Formula  Symmetry  Method  Remark  Formation energy [eV per atom]
Pd2 Sn2 Y1  I4/mmm, No. 139  GGA-PBEsol  -  -0.69
C14 Cl8 S2  P2_1/c, No. 14  SevenNet-l3i5+D3(BJ) (machine-learned potential)  -  -0.06
Mo1 P2 V1  P-3m1, No. 164  r²SCAN  -  -0.78
Ag2 Ge1 Hg1 S4  I-42m, No. 121  SCAN  -  -0.27
In2 Ir1 Mg4 Ni1  P-6m2, No. 187  MACE-MPA-0 (machine-learned potential)  -  -0.24
Co1 Cu1 Se4 Sn1  Imma, No. 74  BEEF-vdW  -  -0.27
TiMoCN  R3m  r²SCAN  -  -0.88
Bi2FeAlO6  P4/mmm  OFR2  doubtful: it includes the strain energy of another functional's geometry  -1.60